DFT results

hexagonal LuGaO₃ [#194], -2.4% biaxial strain parallel to (11-20), zero out-of-plane strain by PBE => half-trace of the in-plane stress tensor (compression negative) -10.33 GPa
orthorhombic BaMgTe₂O₇ [#40] by HSE06@PBE => theoretical VBM–CBM gap 3.8 eV
orthorhombic CsAuSe [#63], under biaxial strain of +1.5% in the (001) plane by MACE-MPA-0 (machine-learned potential) (remark: without LO-TO splitting) => highest Γ-point phonon frequency 223 cm⁻¹
tetragonal CdZrO₂Br₂ [#99] by PET-OMat-S+D3(BJ) (machine-learned potential) => mean atomic volume 19 Å³ per atom
WAl4 [I4/m], +1.2% biaxial strain in the (100) plane by SevenNet-0 (machine-learned potential) => mean atomic volume 15 Å³ per atom
monoclinic Pt₄SiGe₃ [#6] by MACE-MPA-0 (machine-learned potential) => bulk modulus B0 155 GPa
tetragonal MnRuPtNi₉ [#99] by MACE-MPA-0 (machine-learned potential) => bulk modulus B0 204 GPa
tetragonal CaMgNH [#119] by PBE => average electron effective mass 0.42 mₑ
WZrSe4 [P-6m2], on the lattice of WMoSe4 by optB88-vdW => D(E) averaged from about 0.2 eV below to about 0.2 eV above EF 0.294 states/eV per atom
orthorhombic MgGdCu₅ [#62] by PBE+U => unit-cell edge length a 8.247 Å, b-axis length 5.092 Å, c 10.52 Å
orthorhombic Sn [#69] by r2SCAN => D(E) averaged from about 0.4 eV below to about 0.4 eV above EF 0.517 states/eV per atom
monoclinic ZrSi₃O₈ [#5], +1.5% shear, axes [010] and [100] by rigid-ion Morse (force field) => shear component of the stress tensor -0.148 GPa
α-Cr₂O₃, +1% biaxial strain parallel to (0001), zero out-of-plane strain by LAK => maximum local spin moment 2.786 Bohr magnetons [experimental value: unstrained Cr2O3 (R-3c): ordered moment 2.76 μB (for Cr, extrapolated to 0 K)]
CaCuZrO4 [I4mm] by PBEsol => mean atomic volume 11 Å³ per atom
tetragonal InScN₂ [#123] by PET-MAD-S 1.6 (machine-learned potential) => mean atomic volume 12 Å³ per atom
tetragonal Pb₂ZrTiO₆ [#99], under biaxial strain of +1.2% in the (001) plane by PET-OMat-S (machine-learned potential) => E_strain 1.059 meV atom⁻¹, half-trace of the in-plane stress tensor (compression negative) 1.128 GPa